First-principles data

ordered Sr$_{0.5}$Ca$_{0.5}$Ag (space group Amm2) by PBEsol → near-Fermi-level density of states (DOS, window half-width ≈ 0.2 eV) 0.586 states/eV per atom, average v$_F$ 5.372 10⁵ m/s, VRH shear modulus G 15.56 GPa, Young's modulus (Voigt–Reuss–Hill average) 40.69 GPa, Drude ħω_p (rms average over x, y and z) 4.509 eV, product of resistivity and electron mean free path, averaged over directions 15.37 10⁻¹⁶ Ω m²
NbCr3 (space group Immm), on the lattice of VCr3 by revTPSS → near-Fermi-level density of states (DOS, window half-width ≈ 0.2 eV) 0.578 states/eV per atom, average v$_F$ 5.614 10⁵ m/s
BaAuIn$_5$ (space group P4/mmm) by HSE06 (remark: doubtful: the k-mesh, or the interpolation on it, may be too coarse) → near-Fermi-level density of states (DOS, window half-width ≈ 0.2 eV) 0.391 states/eV per atom
MgLaAl$_2$ (space group P4/mmm) by rev-vdW-DF2 → near-Fermi-level density of states (DOS, window half-width ≈ 0.2 eV) 0.457 states/eV per atom